Computed values

| Formula | Symmetry | Functional | Result |
|---|---|---|---|
| HfTiCoCu | F-43m | r2SCAN | ρ_calc 9.56 g/cm³; energy above the convex hull of competing phases 74 meV per atom; cohesive energy Ec 5.15 eV/atom; Fermi-level density of states 0.44 per eV per atom |
| Ba4Ga2H2Li2P4S2Sr | Pm, No. 6 | r2SCAN | ρ_calc 3.94 g/cm³; energy above the convex hull of competing phases 54 meV per atom; cohesive energy Ec 3.73 eV/atom |
| strontium tantalum vanadium oxide (Sr4Ta3VO12) | C2/m, No. 12 | r2SCAN | ρ_calc 7.33 g/cm³; energy above the convex hull of competing phases 19 meV per atom; cohesive energy Ec 6.69 eV/atom; Fermi-level density of states 0.11 per eV per atom |
| Ag2CuGe2P6Si3 | I-42m, No. 121 | r2SCAN | ρ_calc 4.47 g/cm³; energy above the convex hull of competing phases 37 meV per atom; cohesive energy Ec 3.84 eV/atom |